We ran DFT (r2SCAN) on orthorhombic YbAgIn<sub>2</sub> (space group Cmcm) (remark: doubtful: two programs disagree under PBEsol) and found that its unit-cell edge length b is 10.86 angstrom and its lattice parameter c is 7.460 angstrom.
We ran DFT (PBEsol) on tetragonal Pd<sub>7</sub>CuAs<sub>2</sub> (space group I4/mmm) and found that its lowest optical-branch frequency at the BZ center (negative for an imaginary mode) is 70.49 cm^-1.
We ran HSE06+D3(BJ) on a free-standing 2D crystal of monoclinic Ti<sub>2</sub>Mo<sub>3</sub>S<sub>10</sub> (space group Cm) (1L) (remark: doubtful: it includes the strain energy of another functional's geometry) and found that its heat of formation is -1.03 eV/atom.
We ran r2SCAN+D3(BJ) on the (010) surface of CuSn2As3 (space group Cc) (18.7 Å film) and found that its surface energy per unit area is 0.82 J/m².